Simulation summary

Q: What does PBEsol give for LaYAl2O6 (space group R32)?
A: The density is 5.998 g/cm³, the mean distance to the nearest neighbour is 1.983 Å, the lattice constant a is 5.309 Å, the lattice constant c is 12.85 Å, the mean distance from La to its 12 nearest neighbours is 2.658 Å and the mean distance from Y to its 12 nearest neighbours is 2.651 Å.